{"formula": "fluorinated monoclinic HfO2(001), with 7.6 bridging F per nm²", "case": "Hf atom (bonded to 4 Cl, and to O and F of the surface) of intact adsorbed HfCl4, coverage 0.95 per nm²", "xc": "r2SCAN ΔSCF on r2SCAN+rVV10 geometries", "remark": "not checked against measurements; one of several forms of this termination; the surface is metastable, as it has a lower form; less sure for a transition metal in a compound", "Hf 4f7/2 core-level shift with respect to Hf bound to 4 Cl atoms in gaseous HfCl4 [eV]": -1.23, "initial-state contribution to the Hf 4f7/2 core-level shift relative to Hf bonded to 4 Cl in gas-phase HfCl4 [eV]": -0.15, "Hf 4f7/2 final-state shift (screening part only) vs. Hf bonded to 4 Cl in HfCl4(g) [eV]": -1.08}
{"formula": "silicon (100) surface (2×1) whose dimers each carry one hydrogen atom and one OH group, with all the groups on the same side of the row", "case": "Hf atom (bonded to 4 Br, and to O of the surface) of intact adsorbed HfBr4, adsorbed at an areal density of 0.85/nm²", "xc": "r2SCAN ΔSCF on r2SCAN+rVV10 geometries", "remark": "not checked against measurements; less sure, as electrons probably drifted into a level that the hole pulls down; less sure for a transition metal in a compound", "Hf 4f7/2 core-level shift with respect to Hf bound to 4 Br atoms in gaseous HfBr4 [eV]": -2.05, "Hf 4f7/2 final-state shift (screening part only) vs. Hf bonded to 4 Br in HfBr4(g) [eV]": -1.39}
{"formula": "dried amorphous SiO2, with strained, exposed Si and 1.4 free OH per nm²", "case": "Hf atom (bonded to 4 F, and to 3 O of the surface) of intact adsorbed HfF4, coverage 0.69 per nm²", "xc": "PBEsol ΔSCF on r2SCAN+rVV10 geometries", "remark": "not checked against measurements; one small patch, and a learned potential made the glass; the surface is metastable, as it has a lower form; partly dissociated, with a bond stretched by over 18%; at best metastable, as a reacted form is lower; less sure for a transition metal in a compound", "Hf 4f7/2 core-level shift with respect to Hf bound to 4 F atoms in gaseous HfF4 [eV]": -1.51}
{"formula": "bare TiN (100) substrate", "case": "Hf atom (bonded to 4 Cl, and to N of the surface) of intact adsorbed HfCl4, adsorbed at an areal density of 0.86/nm²", "xc": "r2SCAN ΔSCF on r2SCAN+rVV10 geometries", "remark": "not checked against measurements; less sure for a transition metal in a compound", "XPS chemical shift of Hf 4f7/2 vs. Hf bonded to 4 Cl in HfCl4(g) (adsorbate-free surface work function added) [eV]": -5.54, "hafnium 4f7/2 chemical shift (initial-state part, relative to hafnium bonded to 4 Cl in HfCl4 vapour, after adding the work function of the surface without adsorbates) [eV]": -2.28, "core-hole relaxation component of the hafnium 4f7/2 binding energy shift relative to Hf bonded to 4 Cl in an isolated HfCl4 molecule, vacuum-aligned by adding the work function of the adsorbate-free slab [eV]": -3.26}